Simulation summary

1. interstitially incorporated Ru in amorphous HfO₂, Fermi level at mid-gap: r2SCAN (remark: not checked against measurements; a learned potential made the glass) most stable charge state 2 e
2. a-In–Ga–Zn–O with cation ratio In:Ga:Zn = 2:1:1, Ga atom (bonded to 4 O; 3.65 Å from the defect) at an O vacancy (charge 0; the missing O was bonded to 1 In, 1 Ga and 2 Zn; nearest metals In at 1.5 Å, Ga at 1.8 Å, Zn at 1.8 Å, Zn at 2.8 Å and Ga at 3.7 Å): r2SCAN (remark: such values missed their lab check; a learned potential made the glass) quadrupole coupling C_Q of ⁷¹Ga 14.3 MHz, field-gradient asymmetry η 0.41